Computed values

Within DFT (PBEsol), the Ag(Ti) defect in C54 TiSi₂ (1 out of 12) is found to have a density of states within about 0.4 eV of the Fermi level of 0.368 states/eV per atom.
Within DFT (PBEsol), Pt₄Co (space group I4/m) is found to have a net magnetic moment of 0.57 μB per atom.
Within r2SCAN meta-GGA, the Zr(Ta) defect in Ta₃Cu (space group Pm-3n) (1 out of 24) is found to have a density of states within about 0.4 eV of the Fermi level of 1.070 states/eV per atom.
The (111) face of PaO₂ (space group Fm-3m) (t_film = 12.5 Å) was studied in HSE06 hybrid DFT, where its computed band gap equals 0.00 eV.
Within WC, the neutral V(Si) defect in ordered Sn₀.₂₅Ge₀.₂₅Si₀.₅O₂ (space group P-4) (vs. pure elements, 48 atoms/cell) (remark: doubtful: it includes the strain energy of another functional's geometry) is found to have a formation energy of 13.70 eV.
Within DFT (PBEsol), the (110) face of FeRhCoGa (space group F-43m) (t_film = 4.1 Å) is found to have a surface energy of 2.11 J/m².
Within PET-OMat-S (machine-learned potential), the (010) surface of In3Al2P4As (space group Imm2) (6.1 Å film) is found to have a surface energy of 0.70 J/m².
The (010) face of IrSbP (space group P2₁/c) (t_film = 12.3 Å) was studied in TM, where its electron affinity equals 4.72 eV.